Calculated properties

Calculations on H2/SiO2 (single molecule on a pristine free-standing hexagonal bilayer) (at its equilibrium site within the opening) with r²SCAN+rVV10 yield a pore dilation, mean in-plane movement of the nearest O atoms away from the guest of 0.01 angstrom and a pore dilation, mean in-plane movement of the nearest Si atoms away from the guest of 0.00 angstrom.
With r²SCAN ΔSCF on r²SCAN+rVV10 geometries, we obtain for a Si atom (bonded to 2 H and 2 N, and to O of the surface) of intact adsorbed SiH2(NEt2)2 on clean monoclinic ZrO2(-111) surface (adsorbed at an areal density of 0.75/nm²) (remark: not checked against measurements) a core-electron binding-energy shift, Si 2p3/2, relative to Si bonded to 2 H and 2 N in SiH2(NEt2)2 gas of -0.09 eV, an initial-state part of the Si 2p3/2 shift (relative to Si bonded to 2 H and 2 N in gaseous SiH2(NEt2)2) of 1.39 eV and a final-state (screening) part of the Si 2p3/2 shift (relative to Si bonded to 2 H and 2 N in gaseous SiH2(NEt2)2) of -1.48 eV.
With TASK, we obtain for a single Si vacancy in the near-interface region of Si2N2O on (001)-oriented Si (7.8 Å into the Si from interface 1, at a site bonded to 4 Si) (remark: one site in one model; a nearby site is lower; a lower state of another sort isn't counted; the same calculation in HSE06 missed its lab check) an ε(0/-1) − E_VBM, Si of 0.60 eV and an ε(-1/-2) − E_VBM, Si of 0.87 eV.
With optB88-vdW//rev-vdW-DF2, we obtain for the reaction CHCHCC* → C2H2* + C2* on Si/Ti-terminated C54-TiSi2(131) (axes a < b < c) (remark: the same calculation in rev-vdW-DF2 missed its lab check) a reaction barrier measured from the adsorbed reactant of 1.83 eV.
Calculations on the sublimation 1/2 Ga2(C9H14N2)2(Me)2(s) → GaC10H17N2(g) (C9H14N2 has SMILES CC(C)(C)[N-]Cc1ccc[n-]1) (hypothetical molecular crystal isostructural with its aluminum counterpart, space group C2/c, 4 formula units per primitive cell) with r²SCAN-D4//rev-vdW-DF2 (remark: the same calculation in rev-vdW-DF2 missed its lab check on differences between like compounds) yield an energy of sublimation in the static-lattice approximation of 169.9 kJ/mol and a ΔH_sub(298 K) estimated as ΔE_static − 2RT of 164.9 kJ/mol.
With HSE06, we obtain for O vacancy with added H near the amorphous Al2O3/amorphous SiO2 interface (in the amorphous Al2O3, 2.6 Å away from interface 1) (remark: one site in one model; the passivant doesn't stay bonded at the defect) a total spin magnetization in charge state +2 of 1 Bohr magnetons, a nearest-neighbor distance of the H atom, to O, charge state +2 of 0.990 angstrom, an IAO charge on the hydrogen atom (q = +2) of 0.33 e and a maximum on-site spin moment from Hirshfeld partitioning, on Al, charge state +2 of 0.47 Bohr magnetons.
Calculations on substitutional Pb on the In site (PbIn) in indium gallium zinc oxide in R3m, #160 (ordered approximant, net defect charge +1 e, 1×10²⁶ defects/m³, e-ph scattering omitted) with r²SCAN + T-matrix and Boltzmann transport (remark: this method missed its lab check on dopants that give free carriers; the defect's scattering is probably a little low; the real, disordered material conducts heat much less well) yield a mean defect scattering rate of 0.5 THz phonons of 0.015 ns⁻¹, a mean defect scattering rate of 1 THz phonons of 0.25 ns⁻¹, a mean defect scattering rate of 1.5 THz phonons of 1.7 ns⁻¹, a mean defect scattering rate of 2 THz phonons of 23 ns⁻¹, a mean defect scattering rate of 3 THz phonons of 36 ns⁻¹ and a mean defect scattering rate of 4 THz phonons of 44 ns⁻¹.
With TASK, we obtain for a vacant O site with F introduced at the defect near the boundary between Si4O5N2 and (001)-oriented Si (in the amorphous Si4O5N2, 1.5 Å away from interface 1) (remark: one site in one model; shallow levels aren't counted; the passivant doesn't stay bonded at the defect) a stable charge state at the Si VBM of 1 e and a charge state of lowest formation energy at the Si conduction band minimum of -1 e.
With r2SCAN, we obtain for a substitutional Ni impurity (NiAg) in silver in Fm-3m, #225 (supercell with 108 lattice sites) an atomic magnetic moment of nickel of 0.00 Bohr magnetons.
Calculations on a surface Zn atom (bonded to 5 O; 1.1 Å below the adsorbate-free surface's top heavy atom) beside intact adsorbed N2H4 on hydroxylated w-ZnO(0001) with a bridging OH coverage of 5.6 nm⁻² (adsorbed at an areal density of 0.92/nm²) with PBEsol ΔSCF on r²SCAN+rVV10 geometries (remark: the slab has an unscreened polarization field; the slab's own field lowers the top's lines by roughly 0.2 eV against the substrate's; a bond of the surface opens) yield a Zn 2p3/2 chemical shift referenced to the substrate's own Zn 2p3/2 line of 0.08 eV.
Calculations on an O atom (bonded to 1 In and 2 Ga at 1.85 to 2.10 Å) in amorphous indium gallium zinc oxide with an atomic ratio of In:Ga:Zn = 1:4:1 (defect-free quenched configuration #6) with r²SCAN with semicore states (remark: such values missed their lab check; a learned potential made the glass) yield a ¹⁷O quadrupolar coupling constant C_Q of 6.19 MHz.
Calculations on Si dangling bond with mixed Ge/O/Si backbonding near the interface of a HfO2/SiO2 stack on Si0.5Ge0.5(001) pseudomorphic to Si (0.4 Å into the Si0.5Ge0.5 from interface 4, the lower (001) face of Si0.5Ge0.5 against SiO2, total charge -1, reaction: Si-H + H in a bond of the channel → bare Si + H2) with r²SCAN + harmonic transition-state theory (remark: one path at one site in one model; the bonds that change differ from those named; only H's modes are counted; no tunnelling; the same calculation in HSE06 missed its lab check) yield a forward H/D kinetic isotope effect at 125 °C of 3.0, a forward H/D kinetic isotope effect at 400 °C of 2.0, a reverse-rate isotope ratio, H over D, at T = 125 °C of 3.0 and a reverse-rate isotope ratio, H over D, at T = 400 °C of 2.4.
Calculations on polar orthorhombic (Pca21) Hf0.5Zr0.5O2 with Ca on 3.12% of the cation sites and W on 3.12% of the cation sites (stress-free, one quasi-random Hf15Zr15CaWO64 cell, single domain, axis 1 the long one and 3 along the polarization as counted from fluorite) with PBEsol (remark: not checked against measurements) yield a piezoelectric stress constant e33 of -1.49 C m⁻², a piezoelectric stress constant e31 of -1.90 C m⁻², a piezoelectric stress constant e32 of -1.62 C m⁻², a piezoelectric stress constant e15 of -0.28 C m⁻² and a piezoelectric stress constant e24 of 0.71 C m⁻².
With G0W0@ωB97X-D3(BJ)//ωB97X-D3(BJ), we obtain for gaseous TaPhF4 (name: tetrafluoro(phenyl)tantalum) (remark: not checked against measurements) a BE of occupied level 13 (levels counted from the highest, degeneracies grouped) of 15.7 eV, a BE of occupied level 14 (levels counted from the highest, degeneracies grouped) of 16.1 eV, a BE of occupied level 15 (levels counted from the highest, degeneracies grouped) of 16.3 eV, a BE of occupied level 16 (levels counted from the highest, degeneracies grouped) of 16.4 eV, a BE of occupied level 17 (levels counted from the highest, degeneracies grouped) of 16.9 eV and a BE of occupied level 18 (levels counted from the highest, degeneracies grouped) of 17.0 eV.
Calculations on the gas-phase protolysis MoF6 + CH3CH2OH → Mo(CH3CH2O)F5 + HF with ωB97X-D3(BJ) yield a molar reaction entropy Δ_rS at T = 298 K and p = 1 bar of -2.0 J/(mol K) and a ZPE correction to ΔH_rxn of -5.5 kJ/mol.
Calculations on an O atom (neighbours Ga at 1.97 Å (which has 5 O), In at 2.08 Å (5 O), In at 2.14 Å (5 O), In at 2.33 Å (7 O); 3.69 Å from the defect) at interstitial H (charge -1; as H on metal; nearest metals Ga at 1.8 Å, In at 1.9 Å, In at 3.0 Å, In at 3.6 Å and In at 3.7 Å) in non-crystalline In-Ga oxide of metal composition In:Ga = 1:1 with r²SCAN ΔSCF (remark: not checked against measurements; a learned potential made the glass; usually not the lowest form at this charge; includes a lasting rearrangement of the glass; without the cell's charged background, about 0.2 eV higher per unit of positive charge) yield a ΔBE(O 1s) relative to the O mean in the defect-free film of -0.67 eV.
Calculations on the reactant complex of the gas-phase protolysis W((CH3)3CN)2(N(CH3)2)2 + CH3OH → W((CH3)3CN)2(N(CH3)2)(CH3O) + HN(CH3)2 (S = 0) with PW6B95-D3(BJ)//ωB97X-D3(BJ) (remark: not checked against measurements) yield an enthalpy at 298 K with respect to the infinitely separated reactants of -26.0 kJ/mol.
With RPBE, we obtain for volume diffusion of copper in iridium (remark: the same calculation in r2SCAN missed its lab check) a Q (formation + migration) of 3.81 eV.
With LDA, we obtain for HfO2 in the antipolar Pbca structure with a cation-site Sn doping level of 6.25% (coherent with the (001) plane of the polar phase at +2% biaxial strain, in its own most stable orientation, one SQS supercell (Hf30Sn2O64)) (remark: not checked against measurements) an energy relative to the polar o-phase (Pca2_1) film of -24.4 meV per formula unit.
Calculations on Rh on Ge's site in Ge4Se3S in P-1 (an ordered alloy, on the 2i site with 1 S + 2 Se neighbours at a mean 2.53 Å) with G0W0 from r²SCAN + r²SCAN+rVV10 relaxation energies (remark: less sure for a partly filled d or f shell; a charge may not be stable; not converged with the cell's size; not checked against measurements) yield a transition level ε(-2/-3) measured from the VBM of 1.29 eV.
Calculations on Cu on Cd's site in zinc-blende CdTe in F-43m (charge -1, atom: Te with 1 Cu at 2.61 Å and 3 Cd at 2.82 Å, 2.6 Å from the defect) with PBEsol ΔSCF on r²SCAN geometries (remark: such values missed their lab check, which had only other elements) yield a ΔBE(Te 3d) vs. defect-free bulk of -0.36 eV.
Calculations on a surface Ga atom (bonded to 3 N, and to Cl of the adsorbate; 1.7 Å below the adsorbate-free surface's top heavy atom) beside reacted SiMe3Cl (split into C3H10OSi (with OH from the slab, with no bond to the surface) and Cl (on Ga)) on GaN(10-10), with one OH on each top Ga and one H on each top N (coverage 1.01 per nm²) with r²SCAN ΔSCF on r²SCAN+rVV10 geometries (remark: its lab check passed, but had no case like this; its calibration, in a metal, may not carry over; other products may be lower) yield a Ga 2p3/2 BE (vs. E_vac of the adsorbate-free surface, one-point calibration to experiment) of 1122.60 eV.
With r2SCAN, we obtain for a substitutional O impurity (OSi) in silicon (total spin moment of 1 μB in the +1 charge state and 0 μB in the 0 charge state) (remark: it has rearranged away from the named sites; a lower electronic state was found; other motions may carry the capture; one charge would lose its carrier to a band; from an extrapolated curve; such barriers missed their lab check, and real ones can be far lower) a Marcus barrier height for electron trapping at the defect with charge +1 of 0.26 eV.
With r²SCAN on r²SCAN+rVV10 geometries, we obtain for a Cl atom (bonded to Mo) of intact adsorbed MoOCl4 on pristine CoSi2(111) terminated by a complete Si–Co–Si triple layer (adsorbed at an areal density of 0.91/nm²) (remark: partly dissociated, with a bond stretched by over 18%; at best metastable, as a reacted form is lower) a Bader effective charge of chlorine in the ground state of -0.50 e.